DFT results

r²SCAN+rVV10 with PBEsol's Born charges and ε∞ run on anatase polymorph of TiO₂ doped substitutionally with 1 La (for Ti) and interstitially with 1 H per 8 formula units, lowest-energy configuration found, relaxed to zero stress, space group P1, parent anatase axes with a ≤ b, single domain at 0 K and constant strain (remark: this method missed its lab check; the cell is polar, so this may be a frozen ferroelectric's response) finished: mean static permittivity = 37.7, static permittivity along a = 52.7, static permittivity along b = 33.4, static permittivity along c = 27.1
optB88-vdW//rev-vdW-DF2 run on SiH₂CH₃* → SiHCH₃* + H* step on the Si-terminated RhSi(011) slab (MnP prototype, axes b < a < c) (remark: not checked against measurements) finished: reaction energy (each species adsorbed separately) = -0.15 eV